Formula  Case  Functional  Remark  Result
bare (111)-oriented Al  band of the symmetric Ru-Al stretch of Al bonded to eight Al and Ru (mixed with the motion of the slab's own bonds; one mode per cell) at the reacting site after the step RuCp2 → Ru(C5H5)* + C5H5*, cell area 1.1 nm²  DFT-PBEsol  not checked against measurements; the product may have lower forms; less sure, as it couples to atoms that were held  out-of-plane IR intensity per cell 0.3 km/mol
alpha-germanium  substitutional S impurity adjacent to the vacancy, at the measured lattice, charge +1, spin 1/2, about Cs symmetry, nucleus: Ge with 3 Ge at 2.47 to 2.54 Å, 3.52 Å from the atom with the most spin, mean of 2 alike  PBEsol on HSE06 geometries  probably depends on the cell's size; sensitive to the k-mesh  net spin within the atom's Voronoi cell 0.044 electrons
bare rutile SnO2(110)  ordered monolayer of the alcohol C12H26O (R-OH → RO* + H*, R = dodecyl, H* on a surface anion), 3.11 molecules per nm², 2 per cell  optB88-vdW on rev-vdW-DF2 geometries  this kind of calculation missed its lab check; sensitive to the slab's thickness; such changes were mostly too negative  vacuum level shift ΔE_vac on coating, excluding band bending -1.19 eV
3-atom Ir cluster on CH3-terminated Si(111), with one CH3 per top-layer Si atom  putative global minimum, unreacted with the surface  rev-vdW-DF2  the same calculation in r2SCAN+rVV10 missed its lab check; may include a change of the surface itself; an atom lies within the surface; includes the cost of raising sunken adatoms to the surface; rests on an intact structure that is metastable against reacting with the surface  per-atom dissociation energy of the supported cluster into isolated adatoms -2.29 eV